DFT results

At the scattering in proportion to the density of states in r2SCAN with spin-orbit coupling level, CdI2-type hafnium diselenide (temperature: 300, doping: 20) shows a Seebeck coefficient α with DOS-proportional scattering at an n-type carrier density of 10²⁰ cm⁻³ and 300 K of -135 μV K⁻¹ and a S (p = 10²⁰ cm⁻³, T = 300 K, τ⁻¹ ∝ DOS) of 66 μV K⁻¹.